Computed values

PBE0-D3(BJ)//ωB97X-D3(BJ) gives the gas-phase ion-pair formation e⁻ + IrCp(C2Me2) → IrCp⁻ + MeC≡CMe⁺ + e⁻ (C2Me2: 2-butyne) (remark: not checked against measurements) a reaction threshold energy from thermochemistry at 0 K of 12.47 eV. ωB97M-V//ωB97X-D3(BJ) gives the gas-phase ion-pair formation e⁻ + CF3CH=CHCF3 → CF3CHCCF3⁺ + H⁻ + e⁻ (parent molecule: (E)-1,1,1,4,4,4-hexafluoro-2-butene) (remark: not checked against measurements) a reaction threshold energy from thermochemistry at 0 K of 13.82 eV. ωB97M-V//ωB97X-D3(BJ) predicts that the gas-phase dissociative ionization e⁻ + PCl2(OtBu) → PCl(OtBu)⁺ + Cl + 2 e⁻ (remark: not checked against measurements) has a reaction threshold energy from thermochemistry at 0 K of 10.51 eV. B2GP-PLYP-D3(BJ)//ωB97X-D3(BJ) predicts that the gas-phase ion-pair dissociation e⁻ + SnBr₂I → SnBrI⁺ + Br⁻ + e⁻ (remark: not checked against measurements) has a reaction threshold energy from thermochemistry at 0 K of 7.23 eV.